Computed values

Crystal  Case  Functional  Remark  Dissociation energy at 0 K [eV]
gas-phase dissociation MoCp(allyl)⁻ → MoCp + allyl⁻  -  ωB97M-V//ωB97X-D3(BJ)  not checked against measurements; a ground state's spin is unsure  3.95
gas-phase dissociation c-C4F8⁺ → c-C4F7⁺ + F  parent molecule: octafluorocyclobutane  ωB97M-V//ωB97X-D3(BJ)  not checked against measurements  3.68
gas-phase dissociation Ir(allyl)2⁻ → Ir(allyl)⁻ + allyl  -  ωB97M-V//ωB97X-D3(BJ)  not checked against measurements  4.33
the gas-phase dissociation AlH3(thf)⁺ → AlH2(thf)⁺ + H  thf: tetrahydrofuran  ωB97M-V//ωB97X-D3(BJ)  not checked against measurements  0.23
removal of one neutral CO fragment from the free IrBr(CO)2⁻ ion to leave IrBr(CO)⁻  -  ωB97M-V//ωB97X-D3(BJ)  not checked against measurements  1.15
gas-phase reaction TaO2F⁻ → TaOF + O⁻  -  ωB97M-V//ωB97X-D3(BJ)  not checked against measurements; spin-contaminated  7.89
gas-phase dissociation OtBu⁻ → tBu⁻ + O  parent molecule: tert-butoxyl radical  ωB97M-V//ωB97X-D3(BJ)  not checked against measurements  5.89
the gas-phase dissociation SiF2Cl2⁺ → SiF2Cl⁺ + Cl  -  ωB97M-V//ωB97X-D3(BJ)  not checked against measurements  1.50